1. a-In-Ga-O (cation ratio In:Ga = 2:1), O atom (of a hydroxyl; neighbours In at 2.26 Å (which has 6 O), In at 2.32 Å (6 O); H at 0.973 Å; 0.97 Å from the defect) at interstitial H (charge +1; as a hydroxyl; nearest metals In at 2.5 Å, Ga at 2.6 Å, In at 2.6 Å, Ga at 2.8 Å and In at 2.8 Å): HSE06 ΔSCF on r²SCAN geometries (remark: a learned potential made the glass; without the cell's charged background, about 0.2 eV higher per unit of positive charge) oxygen 1s core-level binding energy minus its mean value in the film without defects 1.21 eV
2. the reaction Ru(cymene)(chd)* → Ru(cyclo[C(CH(CH2)(CH3))CHCHC(CH3)CHCH])(chd)* + H* on Ru(10-15) precovered with 11.8 H per nm², 1.69 nm² cell, chd: 1,3-cyclohexadiene, cymene: p-cymene: harmonic transition-state theory on RPBE//rev-vdW-DF2 (remark: the barrier may be far too high, as the path may not begin at the reactant's lowest pose; may be too fast, as any rise to the separated fragments isn't counted) log10 of the unblocked reaction probability per gas-surface encounter at 300 °C (no blocking by the layer) -22.3
3. AlTi₂C (space group P6₃/mmc), interstitial P diffusion: r²SCAN (remark: not checked against measurements) diffusion barrier in the (001) plane without zero-point correction 0.43 eV, migration energy Em within the (001) plane including zero-point energy 0.41 eV
4. gaseous RhS, name: rhodium monosulfide: G0W0@ωB97X-D3(BJ)//ωB97X-D3(BJ) (remark: not checked against measurements) electron binding energy of occupied level 1, numbered downward from the highest with degenerate levels taken together 8.1 eV, electron binding energy of occupied level 2, numbered downward from the highest with degenerate levels taken together 8.5 eV, electron binding energy of occupied level 3, numbered downward from the highest with degenerate levels taken together 8.7 eV, electron binding energy of occupied level 4, numbered downward from the highest with degenerate levels taken together 9.3 eV, electron binding energy of occupied level 5, numbered downward from the highest with degenerate levels taken together 9.8 eV, electron binding energy of occupied level 6, numbered downward from the highest with degenerate levels taken together 11.0 eV
5. monoclinic HfO2 (space group P21/c), N on O's site next to interstitial Li, charge +1, spin 1/2, on the O site with 3 Hf at a mean 2.08 Å, about C1 symmetry, nucleus: O with 3 Hf at 2.07 to 2.15 Å and 1 Li at 2.27 Å, 2.67 Å from the atom with the most spin: HSE (remark: this charge is never the stable one) isotropic hyperfine interaction with the oxygen-17 nucleus -14.4 MHz, ¹⁷O anisotropic HFCC A_aniso (A∥ = A_iso + 2A_aniso) -6.49 MHz, eQV_zz/h at the ¹⁷O nucleus -1.24 MHz, η_EFG 0.30, integrated spin magnetization in the atom's Voronoi volume 0.038 electrons, integrated s spin density inside the atomic PAW sphere 0.002 electrons
6. a-Ga-Zn-O (cation ratio Ga:Zn = 2:1), O atom (bonded to 1 Ga and 2 Zn; 3.19 Å from the defect) at interstitial H (charge -1; as H on metal; nearest metals Zn at 1.7 Å, Zn at 1.7 Å, Ga at 2.5 Å, Ga at 3.1 Å and Ga at 3.3 Å): LAK on r²SCAN geometries (remark: such values missed their lab check; a learned potential made the glass; usually not the lowest form at this charge; includes a lasting rearrangement of the glass) ¹⁷O C_Q 4.35 MHz
7. cubic indium(III) phosphide (space group F4̄3m), substitutional Cu on the In site, μ_tot(q = -1) = 1 μB, μ_tot(q = -2) = 0 μB: r²SCAN (remark: from an extrapolated curve; such barriers missed their lab check, and real ones can be far lower) classical barrier to hole trapping by the defect in charge state -2, from configuration-coordinate curves 0.67 eV
8. a-Si₃N₄ surface at coverages of 4.3 nm⁻² for NH₂ and 4.3 nm⁻² for NH, etch step (*N)3SiF + HF(g) + HF(g) → (*N)2SiF2 + *NH + HF(g) (HF breaking the Si-N back bond, with a second HF as the proton's relay), at the Si atom initially bonded to one F (1.61 Å) and three N (1.74, 1.74, 1.75 Å), 1.74 Å bond cleaved, 1.16 nm² surface cell: transition-state theory on r²SCAN+rVV10 (remark: this method missed its lab check on barriers; a barrierless path may exist; a higher saddle may lie on the way; a lower path may exist; a proton is already shared or passed in the adsorbed state; its edge-sharing tetrahedra may be unusually reactive; one patch of a glass that a learned potential made; one site of one small amorphous model; the surface is metastable, as it has a lower form) log₁₀ of the surface reaction rate constant k (s⁻¹) from the adsorbed state at 25 °C -25.1, log₁₀ of the surface reaction rate constant k (s⁻¹) from the adsorbed state at 250 °C -8.7, log₁₀ of the surface reaction rate constant k (s⁻¹) from the adsorbed state at 600 °C 0.1
9. a-In-Zn-O (cation ratio In:Zn = 5:1), Zn atom (bonded to 5 O; 2.46 Å from the defect) at an O vacancy holding two H (charge +2; as one H on metal and a hydroxyl; the missing O was bonded to 2 In and 1 Zn; nearest metals Zn at 1.8 Å, In at 2.2 Å, In at 2.5 Å, In at 3.4 Å and In at 3.4 Å): r²SCAN (remark: not checked against measurements; a learned potential made the glass; without the cell's charged background, about 0.2 eV higher per unit of positive charge; with the core hole its sign may differ) Zn 1s BE shift (initial state only) vs. mean Zn BE of the defect-free film 0.41 eV, change in the atom's initial-state Zn 1s binding energy on introducing the defect 0.61 eV
10. clean ZnO(101̄0) (wurtzite), reaction ZrCp(NMe2)3 → Zr(C5H5)(NMe2)2* + NMe2* (dissociative adsorption), 1.34 nm² slab cell: RPBE//r²SCAN+rVV10 (remark: r2SCAN+rVV10 missed its lab check on barriers; a higher saddle may lie on the way; a lower path may exist; crowded by its periodic images; the saddle covers only a later part of the step) Ea (relative to the adsorbed state) 0.98 eV, transition-state energy relative to the separated reactants 0.97 eV
11. theta-Al2O3 (space group C2/m), F on O's site next to Ga on Al's site, in its lowest form at each charge: DD-r²SCAN (remark: not checked against measurements) defect relaxation volume in charge state -1 at EF = E_VBM 7.0 Å^3, charge-state -1 relaxation volume, Fermi level pinned to the conduction band edge -0.3 Å^3, dE_f/dε_∥ ((001) biaxial strain, tension positive, charge state -1, EF = E_VBM) -141 meV/%, first derivative of the defect formation energy with respect to tensile strain, [100] uniaxial stress, q = -1, Fermi level pinned at the top of the valence band -38 meV/%
12. gaseous Si(nBu)F2, name: butyldifluorosilicon: G0W0@ωB97X-D3(BJ)//ωB97X-D3(BJ) (remark: not checked against measurements) electron binding energy of occupied level 13, numbered downward from the highest with degenerate levels taken together 16.1 eV, electron binding energy of occupied level 14, numbered downward from the highest with degenerate levels taken together 16.7 eV, electron binding energy of occupied level 15, numbered downward from the highest with degenerate levels taken together 16.9 eV, electron binding energy of occupied level 16, numbered downward from the highest with degenerate levels taken together 17.1 eV, electron binding energy of occupied level 17, numbered downward from the highest with degenerate levels taken together 17.3 eV, electron binding energy of occupied level 18, numbered downward from the highest with degenerate levels taken together 18.8 eV
13. amorphous Si2N2O with 1.7 NH2, 3.4 OH and 3.4 NH per nm², band of the Si-N stretch of NH2 bonded to Si (2 modes per cell), 1.2 nm² cell: rev-vdW-DF2 (remark: such values missed their lab check in r2SCAN+rVV10; one small patch, and a learned potential made the glass) ω_harm (intensity-weighted mean) 860 cm^-1
14. As dangling bond (backed by one As, one Ga and one In) with added O near the interface of Al₂O₃ on As-terminated In₀.₅Ga₀.₅As(001), 0.9 Å into the In₀.₅Ga₀.₅As from its upper (001) interface with Al₂O₃, arsenic-terminated (interface 1): HISS (remark: one site in one model; a metastable level in HSE06; a lower structure may be missing; the passivant doesn't stay bonded at the defect; the defect moves or rebonds away from this site; the same calculation in HSE06 missed its lab check) (-2/-3) charge transition level above the VBM of In₀.₅Ga₀.₅As 0.59 eV
15. Ge(001) surface with a 2×1 surface unit cell and H termination, neutral Te atom on Ge's site, 1.28 nm² slab cell: HSE06-D3(BJ)//r²SCAN+rVV10 (remark: r2SCAN+rVV10 missed its lab check; its electronic state is in doubt) E(layer 2) − E(layer 9) -0.61 eV, E(layer 3, between dimer rows) − E(layer 9) -0.35 eV, E(layer 4, between dimer rows) − E(layer 9) -0.15 eV, ΔE(9→4) under a dimer row, negative when favorable 0.15 eV, segregation energy from the ninth to the sixth atomic layer, negative if favourable -0.01 eV, E_seg from the 9th to the 1st (top) atomic layer with that site's H going to the gas as ½ H₂, negative if favorable -1.79 eV
16. GaAs(110) (clean surface), C atom (bonded to 3 H and N; one of 2 alike) of intact adsorbed HNMe2, coverage 0.74 × 10¹⁴ cm⁻²: r²SCAN on r²SCAN+rVV10 geometries C Bader charge (ground state) 0.32 e, Bader charge on C in the core-hole state, including the charge of the hole -0.78 e, adsorbate's uptake of Bader electrons in response to core ionisation (overstates the charge transfer) 0.18